{"formula": "Pd5In", "sg": "P-62m", "xc": "optB88-vdW", "mean atomic volume [A^3/atom]": 16.0}
{"formula": "V3N", "sg": "P6322", "xc": "r²SCAN", "theoretical VBM–CBM gap [eV]": 0.00, "experiment": "V3N (phase not stated): band gap 0 eV (metallic, no gap)"}